compound	symmetry	case	functional	remark	result
CaRh2GaSi	I4mm	(100) surface, 8.2 Å film	r2SCAN+D3(BJ)	-	WF 4.16 eV
ScGa11Ge6O30	P1	-	r2SCAN	doubtful	direction-averaged hole mass m_h (harmonic mean) 2.123 mₑ